Simulation summary

| Crystal | Case | Method | Electronic part of the relative permittivity (ε$_{el}$) | lab value |
|---|---|---|---|---|
| B1 RbCl | geometry: r2SCAN-rVV10 | r²SCAN+rVV10 with independent particles and G0W0's gap | 2.19 | electronic permittivity = 2.18 (square of refractive index) |
| m-NbLaO$_{4}$ | - | GGA-PBE | 4.60 | - |
| rock-salt LiF | - | r²SCAN+D3 | 2.00 | electronic permittivity = 1.96 |
| grossular (Al$_{2}$Ca$_{3}$Si$_{3}$O$_{12}$) | - | GGA-PBEsol | 3.28 | - |